Cu2CdSiSe2S2 (space group C2) | r2SCAN | density-of-states mass of the electrons 0.17 mₑ | density-of-states mass of the holes 1.67 mₑ | electrons' least distance to the next band, among the states near their edge 0.92 eV | electron mass in the lightest direction 0.17 mₑ | electron mass in the heaviest direction 0.19 mₑ | distance from the electrons' edge to the other spin's 0.00 eV
Cu3VTe3Se (space group R3m) | r2SCAN+rVV10 | density-of-states mass of the electrons 4.32 mₑ | density-of-states mass of the holes 0.44 mₑ | electrons' least distance to the next band, among the states near their edge 0.00 eV | electron mass in the lightest direction 2.03 mₑ | electron mass in the heaviest direction 2.10 mₑ | distance from the electrons' edge to the other spin's 0.00 eV
magnesium polonide (space group F-43m) | r2SCAN+rVV10 | density-of-states mass of the electrons 0.12 mₑ | density-of-states mass of the holes 3.01 mₑ | electrons' least distance to the next band, among the states near their edge 3.77 eV | electron mass in the lightest direction 0.12 mₑ | electron mass in the heaviest direction 0.12 mₑ | distance from the electrons' edge to the other spin's 0.00 eV
RaLaAuS3 (space group Cmcm) | r2SCAN+rVV10, without spin-orbit coupling, at 300 K | density-of-states mass of the electrons 0.32 mₑ | density-of-states mass of the holes 1.03 mₑ
ordered Cd0.75Zn0.25S (space group P-43m) | r2SCAN+rVV10, without spin-orbit coupling, at 300 K | density-of-states mass of the electrons 0.17 mₑ | density-of-states mass of the holes 2.60 mₑ
Cu2CdSiSeS3 (space group Cm) | r2SCAN | density-of-states mass of the electrons 0.20 mₑ | density-of-states mass of the holes 2.00 mₑ | electrons' least distance to the next band, among the states near their edge 0.85 eV | electron mass in the lightest direction 0.20 mₑ | electron mass in the heaviest direction 0.22 mₑ | distance from the electrons' edge to the other spin's 0.00 eV
Sr2CdZnS4 (space group I-42m) | r2SCAN | density-of-states mass of the electrons 0.26 mₑ | density-of-states mass of the holes 3.04 mₑ | electrons' least distance to the next band, among the states near their edge 1.19 eV | electron mass in the lightest direction 0.25 mₑ | electron mass in the heaviest direction 0.30 mₑ | distance from the electrons' edge to the other spin's 0.00 eV
Bi2Ge2O7 (space group C2/m) | r2SCAN | density-of-states mass of the electrons 0.55 mₑ | density-of-states mass of the holes 2.34 mₑ | electrons' least distance to the next band, among the states near their edge 1.80 eV | electron mass in the lightest direction 0.40 mₑ | electron mass in the heaviest direction 0.88 mₑ | distance from the electrons' edge to the other spin's 0.00 eV
BiCd2O2(AsO4) (space group Cmc2_1) | r2SCAN+rVV10 | density-of-states mass of the electrons 0.79 mₑ | density-of-states mass of the holes 11.16 mₑ | electrons' least distance to the next band, among the states near their edge 1.51 eV | electron mass in the lightest direction 0.50 mₑ | electron mass in the heaviest direction 1.22 mₑ | distance from the electrons' edge to the other spin's 0.00 eV
InAl2N3 (space group Cmc2_1) | a calculation of effective masses (r2SCAN on HSE06's structure, without spin-orbit coupling) | density-of-states mass of the electrons 0.28 mₑ | density-of-states mass of the holes 2.00 mₑ | mean hole mass 1.57 mₑ | electrons' least distance to the next band, among the states near their edge 2.33 eV | electron mass in the lightest direction 0.28 mₑ | electron mass in the heaviest direction 0.29 mₑ
Tl2PbCr2O8 (space group R-3m) | r2SCAN+rVV10 | density-of-states mass of the electrons 3.91 mₑ | density-of-states mass of the holes 5.53 mₑ | electrons' least distance to the next band, among the states near their edge 0.00 eV | electron mass in the lightest direction 1.29 mₑ | electron mass in the heaviest direction 9.79 mₑ | distance from the electrons' edge to the other spin's 0.00 eV
thorium oxyselenide (space group P4/nmm) | r2SCAN | density-of-states mass of the electrons 0.55 mₑ | density-of-states mass of the holes 0.85 mₑ | electrons' least distance to the next band, among the states near their edge 0.96 eV | electron mass in the lightest direction 0.40 mₑ | electron mass in the heaviest direction 1.09 mₑ | distance from the electrons' edge to the other spin's 0.00 eV
Sc2MoO6 (space group P4_2/mnm) | r2SCAN+rVV10 | density-of-states mass of the electrons 5.72 mₑ | density-of-states mass of the holes 2.13 mₑ | electrons' least distance to the next band, among the states near their edge 0.01 eV | electron mass in the lightest direction 1.56 mₑ | electron mass in the heaviest direction 4.66 mₑ | distance from the electrons' edge to the other spin's 0.00 eV
bunsenite (nickel oxide) | r2SCAN+U, without spin-orbit coupling, at 300 K | density-of-states mass of the electrons 3.77 mₑ | density-of-states mass of the holes 4.05 mₑ
ScInS3 (space group I4_1/amd) | r2SCAN | density-of-states mass of the electrons 0.94 mₑ | density-of-states mass of the holes 6.21 mₑ | electrons' least distance to the next band, among the states near their edge 0.00 eV | electron mass in the lightest direction 0.47 mₑ | electron mass in the heaviest direction 5.64 mₑ | distance from the electrons' edge to the other spin's 0.00 eV
KYSiS4 (space group P21) | r2SCAN | density-of-states mass of the electrons 2.44 mₑ | density-of-states mass of the holes 3.63 mₑ | electrons' least distance to the next band, among the states near their edge 0.35 eV | electron mass in the lightest direction 0.93 mₑ | electron mass in the heaviest direction 7.84 mₑ | distance from the electrons' edge to the other spin's 0.00 eV